DFT results

Formula; Symmetry; Functional; Remark; Formation energy per atom [eV per atom]
MoCrAlC (molybdenum chromium aluminum carbide); P63mc; r²SCAN; -; -0.13
TiSnS4 (titanium tin sulfide); P-4m2; PBEsol; -; -0.73
Ca2ZrGeO6; Amm2; r2SCAN+rVV10; -; -2.98
MnCu7Sb4 (manganese copper antimonide); Amm2; PBEsol; doubtful: it includes the strain energy of another functional's geometry; 0.03
Mn2ZnS3 (manganese zinc sulfide); C2/c; vdW-DF2; "not the ground state; doubtful: it includes the strain energy of another functional's geometry"; -0.62
SbBN2; R3m; optB88-vdW; doubtful: it includes the strain energy of another functional's geometry; 0.19
Zr2RuNb2N5 (zirconium ruthenium niobium nitride); R3m; PET-OMAD-S (machine-learned potential); -; -1.18
Sn2Ge2SSe3; R-3m; PBE; -; -0.32
Nb4ZrC2N3; R3m; PBE; -; -0.98
GaLuO3 (gallium lutetium oxide); R3; PBEsol; doubtful; -2.62
ordered Mg0.5Zn0.5O; R-3m; PBE+D3; doubtful: it includes the strain energy of another functional's geometry; -2.08
HfGe3O8; P2; PBEsol; -; -2.19
Ga2AlP2As; Imm2; PET-OMat-S (machine-learned potential); -; -0.45
Ti3AlGe (titanium aluminum germanide); Pm-3m; WC; -; 0.25
Mn2Al8Ge (manganese aluminum germanide); P21/c; PBE; -; -0.13
GeHfO4; F-43m; PBEsol; -; -2.40
WTiSi2 (tungsten titanium silicide); R-3m; PBEsol; -; -0.03
MgGeO2; P4/nmm; vdW-DF-cx; -; -1.74
NiSiAs; F-43m; SevenNet-0 (machine-learned potential); -; -0.20
AgLiH2O2; Pm; PBEsol; -; -0.96
Mn-Fe-Pt-Ni compound MnFePtNi5; Pmmm; PBE; -; -0.16
Co4B3 (cobalt boride); C2/c; PET-OMat-S (machine-learned potential); -; -0.27
NbWSi4; C2/m; rev-vdW-DF2; doubtful: it includes the strain energy of another functional's geometry; -0.35
TlCuO (thallium copper oxide); Cmme; LDA; doubtful: it includes the strain energy of another functional's geometry; -0.47
Pb2Si4CGe5; P3m1; LDA; doubtful: it includes the strain energy of another functional's geometry; 0.43
Cd3ZnSe4; P21; LDA; doubtful: it includes the strain energy of another functional's geometry; -0.55
Ta3W2Ru5; P4/mmm; MACE-MPA-0 (machine-learned potential); -; -0.13
AlGaAsSb; P3m1; rSCAN; doubtful: it includes the strain energy of another functional's geometry; -0.38
Ru-Ni-Cu compound RuNiCu3; I4mm; r2SCAN+rVV10; doubtful: it includes the strain energy of another functional's geometry; 0.19
K5MnF9 (potassium manganese fluoride); Pmc21; PBE+U; -; -2.91
Ge2YGaTe5; R3m; PET-OMat-S (machine-learned potential); doubtful: it includes the strain energy of another functional's geometry; -0.47
KSb2 (potassium antimonide); C2/m; MACE-MPA-0 (machine-learned potential); -; -0.27